rhombohedral La2CCl in R-3m, after r2SCAN structural relaxation by HSE06 + Boltzmann transport with a constant mean free path (remark: the same calculation in r2SCAN missed its lab check; so anisotropic that a polycrystal's value can lie far from the mean) → apparent Hall density at T = 295 K based on the magnitude of the average R_H 1.67 ×10²² cm⁻³, μ_H/λ at 295 K (mean free path λ in nm) 1.72 cm2/V·s